DFT results

Within AMSET (on r2SCAN's bands), Cd8SnSi3O16 in C222 (wavelength: 365, thickness: 1000, diameter: 30, bias: 2, gap: HSE06, bands: semilocal) is found to have an electron mobility (μe) in the PD of 63.7 cm² V⁻¹ s⁻¹ and a μp in the photodiode of 1.3 cm² V⁻¹ s⁻¹.